Calculations on the reaction Ti(cyclo[CCHCHCHCH])* → Ti* + cyclo[CCHCHCHCH]* on Si-terminated C54-TiSi2(111) precovered with 2.2 Ti(Cp) per nm² (1.82 nm² of surface per periodic cell) with harmonic transition-state theory on RPBE//rev-vdW-DF2 (remark: only an estimate, as no saddle converged) yield a log10 of the forward rate constant in s⁻¹ (200 °C) of -7.4, a log10 of the forward rate constant in s⁻¹ (300 °C) of -3.8 and a log10 of the forward rate constant in s⁻¹ (400 °C) of -1.2. Calculations on oxygen interstitial defect in a-In-Zn-O, In/Zn = 1/2 (charge -2, as an oxide ion, with O bonded to Zn at 1.88 Å, Zn at 2.12 Å, In at 2.16 Å, In at 2.45 Å) with r²SCAN (remark: a learned potential made the glass) yield a highest harmonic wavenumber of the defect's atoms, with the host held of 571 cm-1 and a Bader charge of that O of -1.27 e. Calculations on C2H4* → 2 CH2* on Al-terminated Al3Ti(110) with RPBE//rev-vdW-DF2 (remark: the reactant is unbound in this method, so this means little) yield an activation barrier from the adsorbed reactant of 1.17 eV. With r²SCAN+rVV10, we obtain for Cr at an interstitial site (Cr_i) in indium arsenide (InAs) a Bader charge of the Cr atom (defect charge +2) of 0.85 e and a Bader charge of the Cr atom (defect charge +1) of 0.72 e. Calculations on the reaction AlH2(acac)* → AlH2* + acac* on Al/Sc-terminated Al3Sc(111) (acac: acetylacetonate) with rev-vdW-DF2 yield a Al-O distance in the transition state (breaking bond) of 2.36 Å, a magnitude of the transition state's imaginary frequency (rigid slab) of 109 cm-1, a net Bader charge on the adsorbate in the transition state of -2.56 e and a zero-point correction to the forward barrier of -0.05 eV. With RPBE on rescaled r²SCAN geometries, we obtain for a freestanding NW (wire axis ∥ [110], D = 0.63 nm) of rhodium (Rh) (Fm-3m, No. 225) (6 atoms per unit cell, T = 300 K, transport along the wire axis) (remark: not checked against measurements; functionals differ widely on its moments) a ballistic conductance of 5.68 G₀, a ballistic conductance per cross-sectional area of 1.40 ×10¹⁵ S/m², a ratio to the bulk's ballistic conductance per area of 0.619, a ratio to the bulk's conductivity (at the same constant relaxation time) of 0.331 and a share of the ballistic conductance in the better-conducting spin channel of 50 %. Calculations on 3C-SiC (F-43m) with Sn on 6.25% of the C sites (3.0×10²¹ cm⁻³) (periodic array of neutral dopants, at the undoped r2SCAN lattice, no spin-orbit coupling) with LAK on r²SCAN geometries (remark: not checked against measurements; the valence band edge is ill-defined) yield a theoretical mean energy of the lowest impurity band in the gap (above the valence band edge) of 0.53 eV, a theoretical bottom of the lowest impurity band in the gap (above the valence band edge) of 0.30 eV, a theoretical top of the lowest impurity band in the gap (above the valence band edge) of 1.28 eV, a filling of the lowest impurity band in the gap of 100 %, a share on Sn of the lowest impurity band in the gap of 37 % and a share on Sn's neighbors of the lowest impurity band in the gap of 23 %. Calculations on a defect pair of a N vacancy and P replacing Si (V_N–P_Si) in beta-silicon nitride (P63/m, No. 176) (charge -3, spin 1/2, on the N site with 3 Si at a mean 1.74 Å, about Cs symmetry, nucleus: N with 3 Si at 1.72 to 1.77 Å, 3.08 Å from the atom with the most spin, mean of 2 alike) with r²SCAN on HSE06 geometries (remark: its atoms moved far from the named sites) yield a quadrupole coupling eQVzz/h of ¹⁴N of -2.40 MHz and a net spin on the atom (in its Voronoi cell) of 0.039 electrons.